Calculated properties

Calculations on the gas-phase reaction W(NtBu)2(OEt)2 → W(NtBu)2(OEt) + OEt with PBE0-D3(BJ) yield a W-O distance to the leaving ligand in the reactant of 1.887 Å, a total Wiberg-Mayer bond order to the leaving ligand of 0.84, a relaxed force constant of the bond that breaks of 399 N/m, a Bader charge on the leaving ligand in the reactant of -0.58 e and an electronic dissociation energy to unrelaxed fragments of 452 kJ/mol.
With PBE0-D3(BJ), we obtain for the gas-phase reaction W(OiPr)5 → W(OiPr)4 + OiPr a W-O distance to the leaving ligand in the reactant of 1.940 Å, a total Wiberg-Mayer bond order to the leaving ligand of 0.79, a relaxed force constant of the bond that breaks of 321 N/m, a Bader charge on the leaving ligand in the reactant of -0.59 e and an electronic dissociation energy to unrelaxed fragments of 482 kJ/mol.